Computed values

La3Ir4P4 [Immm], Au substituting for Ir (4-fold site), 1 in 12 | SCAN+rVV10 (remark: doubtful: it includes the strain energy of another functional's geometry) | substitution energy: 1.5 eV
CsRb4Br5 [I4/mmm] | PET-OMAD-S (machine-learned potential) | volume: 42 Å³/atom
Sc4Ru3Pd [P4/mmm], Ag substituting for Pd, 1 in 4 | PBEsol | substitution energy: 1.1 eV
MgTl2SiTe4 [I-42m] | PBEsol | hole mass (harmonic mean over directions): 0.370 m_e | shear modulus (Hill average): 12.59 GPa | Young's modulus (Hill average): 32.63 GPa | elastic constant C11: 38.28 GPa | elastic constant C12: 18.33 GPa
orthorhombic Ba$_{2}$MgP$_{2}$ [Ibam], sulfur substitutional on phosphorus ($\mathrm{S_{P}}$), 1 in 12 | vdW-DF2 | theoretical widest gap near the Fermi level: 0.903 eV | theoretical gap between filled and empty levels: 0.000 eV
orthorhombic K$_{2}$Pd$_{3}$Te$_{4}$ [Fmmm] | optB88-vdW | volume: 30 Å³/atom
trigonal TaW$_{3}$MoN$_{5}$ [P3m1], neutral interstitial oxygen atom ($\mathrm{O_{i}}$), 40-atom cell | PBEsol | density of states within about 0.4 eV of the Fermi level: 0.432 states/eV per atom
trigonal NbMo$_{3}$Se$_{4}$Te$_{4}$ [P3m1] | PBEsol+DMFT | largest lasting moment of a d shell in the paramagnet: 0.254 μB | largest instantaneous moment of a d shell: 1.790 μB